formula	system	method	remark	result
formation of RuO* and chd* from RuO(chd)* on the Ru(10-11) facet	chd: 1,3-cyclohexadiene	harmonic transition-state theory on rev-vdW-DF2	this method missed its lab check on barriers; the path may rise further; only an estimate, as no saddle converged	log10 of the forward rate constant in s⁻¹ at 200 °C 1.1; log10 of the forward rate constant in s⁻¹ at 300 °C 3.2; log10 of the forward rate constant in s⁻¹ at 400 °C 4.6; log10 of the backward rate constant in site⁻¹ s⁻¹ at 300 °C and unit coverages 2.2
dissociation of adsorbed AlCl into adsorbed Al and Cl on Mo(111)	-	harmonic transition-state theory on rev-vdW-DF2	this method missed its lab check on barriers	log10 of the forward rate constant in s⁻¹ at 200 °C 11.3; log10 of the forward rate constant in s⁻¹ at 300 °C 11.5; log10 of the forward rate constant in s⁻¹ at 400 °C 11.7; log10 of the backward rate constant in site⁻¹ s⁻¹ at 300 °C and unit coverages 8.2; log10 of the reaction probability per incident gas molecule at 300 °C 0.0
surface step Al(CH3)* + H* → Al* + CH4* on the Al/Sc-terminated Al3Sc(111) surface	-	harmonic transition-state theory on rev-vdW-DF2	this method missed its lab check on barriers	log10 of the forward rate constant in s⁻¹ at 200 °C, per site at unit coverages -8.7; log10 of the forward rate constant in s⁻¹ at 300 °C, per site at unit coverages -4.9; log10 of the forward rate constant in s⁻¹ at 400 °C, per site at unit coverages -2.2; log10 of the backward rate constant in site⁻¹ s⁻¹ at 300 °C and unit coverages -3.2
the reaction AlH3(N(CH3)3)* → AlH3* + N(CH3)3* on Al-terminated RuAl(100) precovered with 14.9 Al per nm²	1.07 nm² cell	harmonic transition-state theory on rev-vdW-DF2	this method missed its lab check on clean surfaces' barriers; a bond is so stretched that an adsorbate may be little more than its pieces; an adsorbed state may be short-lived; the barrier may be far too high, as the path may not begin at the reactant's lowest pose; the layer is metastable; only an estimate, as no saddle converged; may be too fast, as any rise to the separated fragments isn't counted	log10 of the forward rate constant in s⁻¹ at 200 °C 7.5; log10 of the forward rate constant in s⁻¹ at 300 °C 8.6; log10 of the forward rate constant in s⁻¹ at 400 °C 9.4
C2H2* decomposition to 2 CH* over Si-terminated IrSi(011) in the b < a < c axis convention	-	harmonic transition-state theory on RPBE//rev-vdW-DF2	a much lower path may exist	log10 of the forward rate constant in s⁻¹ at 200 °C -10.4; log10 of the forward rate constant in s⁻¹ at 300 °C -6.3; log10 of the forward rate constant in s⁻¹ at 400 °C -3.4; log10 of the backward rate constant in site⁻¹ s⁻¹ at 300 °C and unit coverages 6.4; log10 of the reaction probability per incident gas molecule at 300 °C -10.5
splitting of surface-bound Mo(NH)Cl2 into surface-bound Mo(NH)Cl and one chlorine adatom on the (001) face of beta-Mo2N terminated by molybdenum and nitrogen	-	harmonic transition-state theory on r2SCAN+rVV10//rev-vdW-DF2	the same calculation in rev-vdW-DF2 missed its lab check on barriers	log10 of the forward rate constant in s⁻¹ at 200 °C 12.4; log10 of the forward rate constant in s⁻¹ at 300 °C 12.4; log10 of the forward rate constant in s⁻¹ at 400 °C 12.4; log10 of the backward rate constant in site⁻¹ s⁻¹ at 300 °C and unit coverages 9.4
CH3NH(ads) → CH2NH(ads) + H(ads) on NiSi(111) with mixed Ni/Si termination	-	harmonic transition-state theory on RPBE//rev-vdW-DF2	the barrier may be too low, as DFT didn't follow the whole path	log10 of the forward rate constant in s⁻¹ at 200 °C 0.9; log10 of the forward rate constant in s⁻¹ at 300 °C 2.8; log10 of the forward rate constant in s⁻¹ at 400 °C 4.1; log10 of the backward rate constant in site⁻¹ s⁻¹ at 300 °C and unit coverages 2.3
reaction TiCpCl* → Ti(Cp)* + Cl* on Si-terminated C49-TiSi2(021) (axes a < c < b)	-	harmonic transition-state theory on rev-vdW-DF2	this method missed its lab check on barriers; the surface itself rearranges; the saddle has no imaginary mode on a rigid slab; the barrier may be far too high, as the path may not begin at the reactant's lowest pose	log10 of the forward rate constant in s⁻¹ at 200 °C 6.6; log10 of the forward rate constant in s⁻¹ at 300 °C 7.7; log10 of the forward rate constant in s⁻¹ at 400 °C 8.5
reaction Co(CH3CH(CH3)NCHCNCH(CH3)CH3)(iPr-dad)* → Co(iPr-dad)* + CH3CH(CH3)NCHCNCH(CH3)CH3* on Co/Si-terminated CoSi(100)	iPr-dad: 1,4-diisopropyl-1,4-diazabutadiene	harmonic transition-state theory on rev-vdW-DF2	this method missed its lab check on barriers; the saddle has no imaginary mode on a rigid slab; close to its periodic image, so may depend on the cell's size; the barrier may be too low, as DFT didn't follow the whole path	log10 of the forward rate constant in s⁻¹ at 200 °C 4.8; log10 of the forward rate constant in s⁻¹ at 300 °C 6.3; log10 of the forward rate constant in s⁻¹ at 400 °C 7.3; log10 of the backward rate constant in site⁻¹ s⁻¹ at 300 °C and unit coverages -0.2
surface decomposition of CH3CH2CH2* to CH3CHCH2* + H* on the Al termination of θ-CuAl2(001)	-	harmonic transition-state theory on r2SCAN+rVV10//rev-vdW-DF2	the same calculation in rev-vdW-DF2 missed its lab check on barriers	log10 of the forward rate constant in s⁻¹ at 200 °C 2.0; log10 of the forward rate constant in s⁻¹ at 300 °C 3.9; log10 of the forward rate constant in s⁻¹ at 400 °C 5.3; log10 of the backward rate constant in site⁻¹ s⁻¹ at 300 °C and unit coverages 4.4
splitting of chemisorbed MoOBr4 into adsorbed MoBr4 and an oxygen adatom on Si-terminated MoSi2(112) with the tetragonal structure	-	harmonic transition-state theory on optB88-vdW//rev-vdW-DF2	the same calculation in rev-vdW-DF2 missed its lab check on barriers; the surface itself rearranges; a lower path, on which other bonds change too, may exist; only an estimate, as no saddle converged	log10 of the forward rate constant in s⁻¹ at 200 °C 8.6; log10 of the forward rate constant in s⁻¹ at 300 °C 9.2; log10 of the forward rate constant in s⁻¹ at 400 °C 9.7
Rh(CH3NC(CH3)NCH2)(CO)2* → Rh(CO)2* + CH3NC(CH3)NCH2* on Rh(111)	-	harmonic transition-state theory on optB88-vdW//rev-vdW-DF2	the same calculation in rev-vdW-DF2 missed its lab check on barriers; a bond is so stretched that an adsorbate may be little more than its pieces; a ligand is bound by another atom than usual	log10 of the forward rate constant in s⁻¹ at 200 °C 11.3; log10 of the forward rate constant in s⁻¹ at 300 °C 11.9; log10 of the forward rate constant in s⁻¹ at 400 °C 12.3
*CH2OH → *HCHO + *H on Al3Ti(110) (Al-terminated)	-	harmonic transition-state theory on RPBE//rev-vdW-DF2	-	log10 of the forward rate constant in s⁻¹ at 200 °C 5.0; log10 of the forward rate constant in s⁻¹ at 300 °C 6.3; log10 of the forward rate constant in s⁻¹ at 400 °C 7.3; log10 of the backward rate constant in site⁻¹ s⁻¹ at 300 °C and unit coverages 5.9
the reaction Ir(MeCp)(cod)* + O* → Ir(cod)* + cyclo[C(CH3)(O)CHCHCHCH]* on Ir(211)	cod: 1,5-cyclooctadiene	harmonic transition-state theory on optB88-vdW//rev-vdW-DF2	the same calculation in rev-vdW-DF2 missed its lab check on barriers; the saddle is only one stage's, and another may be higher; a much lower path may exist; DFT didn't follow the whole path	log10 of the forward rate constant in s⁻¹ at 200 °C, per site at unit coverages -16.5; log10 of the forward rate constant in s⁻¹ at 300 °C, per site at unit coverages -11.4; log10 of the forward rate constant in s⁻¹ at 400 °C, per site at unit coverages -7.8; log10 of the backward rate constant in site⁻¹ s⁻¹ at 300 °C and unit coverages -17.6
surface step CH3CH2OH* + Cl* → CH3CH2O* + HCl* on the (0001) face of cobalt	-	harmonic transition-state theory on r2SCAN+rVV10//rev-vdW-DF2	the same calculation in rev-vdW-DF2 missed its lab check on barriers	log10 of the forward rate constant in s⁻¹ at 200 °C, per site at unit coverages 2.0; log10 of the forward rate constant in s⁻¹ at 300 °C, per site at unit coverages 3.9; log10 of the forward rate constant in s⁻¹ at 400 °C, per site at unit coverages 5.2; log10 of the backward rate constant in site⁻¹ s⁻¹ at 300 °C and unit coverages 10.8
the reaction N2* → 2 N* on N-terminated ε-TaN(10-11)	-	harmonic transition-state theory on r2SCAN+rVV10//rev-vdW-DF2	the same calculation in rev-vdW-DF2 missed its lab check on barriers	log10 of the forward rate constant in s⁻¹ at 200 °C 1.7; log10 of the forward rate constant in s⁻¹ at 300 °C 3.7; log10 of the forward rate constant in s⁻¹ at 400 °C 5.1; log10 of the backward rate constant in site⁻¹ s⁻¹ at 300 °C and unit coverages -8.8; log10 of the reaction probability per incident gas molecule at 300 °C 0.0
*AlClI2 → *AlClI + *I on Al3Ta(110) (Al-terminated)	-	harmonic transition-state theory on r2SCAN+rVV10//rev-vdW-DF2	the same calculation in rev-vdW-DF2 missed its lab check on barriers	log10 of the forward rate constant in s⁻¹ at 200 °C 7.9; log10 of the forward rate constant in s⁻¹ at 300 °C 8.8; log10 of the forward rate constant in s⁻¹ at 400 °C 9.3; log10 of the backward rate constant in site⁻¹ s⁻¹ at 300 °C and unit coverages 11.4; log10 of the reaction probability per incident gas molecule at 300 °C 0.0
SiF4(a) → SiF3(a) + F(a) on the (110) face of CsCl-prototype RuSi terminated by both Ru and Si	-	harmonic transition-state theory on optB88-vdW//rev-vdW-DF2	the same calculation in rev-vdW-DF2 missed its lab check on barriers; DFT didn't follow the whole path	log10 of the forward rate constant in s⁻¹ at 200 °C 2.5; log10 of the forward rate constant in s⁻¹ at 300 °C 4.1; log10 of the forward rate constant in s⁻¹ at 400 °C 5.3; log10 of the backward rate constant in site⁻¹ s⁻¹ at 300 °C and unit coverages 1.1; log10 of the reaction probability per incident gas molecule at 300 °C -8.5
I loss from SiI3CH3* to give SiI2CH3* and I* on the Si-terminated (210) facet of TiSi (axis convention b < c < a)	-	harmonic transition-state theory on r2SCAN+rVV10//rev-vdW-DF2	the same calculation in rev-vdW-DF2 missed its lab check on barriers; an adsorbate has partly split; the saddle is mainly another motion than the bond's breaking	log10 of the forward rate constant in s⁻¹ at 200 °C 12.0; log10 of the forward rate constant in s⁻¹ at 300 °C 12.0; log10 of the forward rate constant in s⁻¹ at 400 °C 12.1
the reaction Al(CH3CH(CH2)CH3)(acac)* → Al(acac)* + CH3CH(CH2)CH3* on Al/Ni-terminated NiAl(110)	acac: acetylacetonate	harmonic transition-state theory on optB88-vdW//rev-vdW-DF2	the same calculation in rev-vdW-DF2 missed its lab check on barriers	log10 of the forward rate constant in s⁻¹ at 200 °C 2.3; log10 of the forward rate constant in s⁻¹ at 300 °C 4.1; log10 of the forward rate constant in s⁻¹ at 400 °C 5.4; log10 of the backward rate constant in site⁻¹ s⁻¹ at 300 °C and unit coverages 10.9
Ti(NH2)Cl2(ads) → Ti(NH2)Cl(ads) + Cl(ads) on TiN(100) with mixed N/Ti termination	-	harmonic transition-state theory on optB88-vdW//rev-vdW-DF2	the same calculation in rev-vdW-DF2 missed its lab check on barriers	log10 of the forward rate constant in s⁻¹ at 200 °C 3.9; log10 of the forward rate constant in s⁻¹ at 300 °C 5.4; log10 of the forward rate constant in s⁻¹ at 400 °C 6.5; log10 of the backward rate constant in site⁻¹ s⁻¹ at 300 °C and unit coverages 10.6
*SiFI2 → *SiI2 + *F on TaSi2(10-12) (Si-terminated)	-	harmonic transition-state theory on rev-vdW-DF2	this method missed its lab check on barriers	log10 of the forward rate constant in s⁻¹ at 200 °C 6.7; log10 of the forward rate constant in s⁻¹ at 300 °C 7.8; log10 of the forward rate constant in s⁻¹ at 400 °C 8.5; log10 of the backward rate constant in site⁻¹ s⁻¹ at 300 °C and unit coverages 10.0
the reaction CH3C* → CH2C* + H* on Si-terminated tetragonal WSi2(112)	-	harmonic transition-state theory on rev-vdW-DF2	this method missed its lab check on barriers	log10 of the forward rate constant in s⁻¹ at 200 °C 1.0; log10 of the forward rate constant in s⁻¹ at 300 °C 3.1; log10 of the forward rate constant in s⁻¹ at 400 °C 4.6
reaction Al(N(CH3)2)2(EtCp)* → Al(N(CH3)2)(EtCp)* + N(CH3)2* on Al/Co-terminated CoAl(110)	-	harmonic transition-state theory on optB88-vdW//rev-vdW-DF2	the same calculation in rev-vdW-DF2 missed its lab check on barriers	log10 of the forward rate constant in s⁻¹ at 200 °C 2.0; log10 of the forward rate constant in s⁻¹ at 300 °C 3.8; log10 of the forward rate constant in s⁻¹ at 400 °C 5.1; log10 of the backward rate constant in site⁻¹ s⁻¹ at 300 °C and unit coverages 3.3; log10 of the reaction probability per incident gas molecule at 300 °C 0.0
the reaction CHNH2* → CNH2* + H* on Si-terminated PtSi(011) (axes b < a < c)	-	harmonic transition-state theory on r2SCAN+rVV10//rev-vdW-DF2	the same calculation in rev-vdW-DF2 missed its lab check on barriers	log10 of the forward rate constant in s⁻¹ at 200 °C -4.2; log10 of the forward rate constant in s⁻¹ at 300 °C -1.2; log10 of the forward rate constant in s⁻¹ at 400 °C 0.9
surface step CH3CHCH2* + O* → CH2CHCH2* + OH* on the (111) face of copper	-	harmonic transition-state theory on RPBE//rev-vdW-DF2	a lower minimum lies just before the saddle	log10 of the forward rate constant in s⁻¹ at 200 °C, per site at unit coverages 9.1; log10 of the forward rate constant in s⁻¹ at 300 °C, per site at unit coverages 9.6; log10 of the forward rate constant in s⁻¹ at 400 °C, per site at unit coverages 10.0
reaction Mo((CH3)3CN)2(N(CH3)2)2* → Mo((CH3)3CN)2(CH3NCH2)(N(CH3)2)* + H* on Si-terminated Mo3Si(110)	-	harmonic transition-state theory on rev-vdW-DF2	this method missed its lab check on barriers	log10 of the forward rate constant in s⁻¹ at 200 °C 5.9; log10 of the forward rate constant in s⁻¹ at 300 °C 7.2; log10 of the forward rate constant in s⁻¹ at 400 °C 8.1; log10 of the backward rate constant in site⁻¹ s⁻¹ at 300 °C and unit coverages 8.8; log10 of the reaction probability per incident gas molecule at 300 °C 0.0
decomposition of surface-bound H2 to 2 surface-bound hydrogen atoms on the Ni(111) facet	-	harmonic transition-state theory on RPBE//rev-vdW-DF2	it probably has a faster way to split	log10 of the forward rate constant in s⁻¹ at 200 °C 12.9; log10 of the forward rate constant in s⁻¹ at 300 °C 13.0; log10 of the forward rate constant in s⁻¹ at 400 °C 13.0; log10 of the backward rate constant in site⁻¹ s⁻¹ at 300 °C and unit coverages 7.3; log10 of the reaction probability per incident gas molecule at 300 °C -1.4
Al(CH2CHCH2)(C2H5)2* fragmentation step giving Al(C2H5)2* + CH2CHCH2* on an IrAl(110) slab with an Al/Ir mixed termination	-	harmonic transition-state theory on optB88-vdW//rev-vdW-DF2	the same calculation in rev-vdW-DF2 missed its lab check on barriers	log10 of the forward rate constant in s⁻¹ at 200 °C 8.8; log10 of the forward rate constant in s⁻¹ at 300 °C 9.6; log10 of the forward rate constant in s⁻¹ at 400 °C 10.1; log10 of the backward rate constant in site⁻¹ s⁻¹ at 300 °C and unit coverages 5.5; log10 of the reaction probability per incident gas molecule at 300 °C 0.0